Computed values

surface reaction Mo(CH₂CHCH₂)₄_ads → Mo(CH₂CHCH₂)₃(CH₂CHCH)_ads + H_ads on Mo(110) with 11.4 × 10¹⁴ cm⁻² of preadsorbed H, 1.75 nm² cell by RPBE//rev-vdW-DF2 (remark: it binds differently on the clean surface) -> energy of the transition state less that on the clean surface, both relative to the gas 0.47 eV
oxidation of the germanium model compound Ge(GeH₃)(OH)F–GeH₃ at its Ge–Ge bond by the HO₂⁻ anion in water, 3 further explicit waters, etchant at 1 mol/L, multistep oxidation by ωB97M-V/SMD//B3LYP-D4 (remark: this method missed its lab check; probably too high, as this functional overestimates saddles with a long O-O bond) -> Gibbs energy of the second transition state relative to the separated reactants (Ge-O forms, Ge-Ge breaks and O-O breaks, 25 °C) 60.8 kJ/mol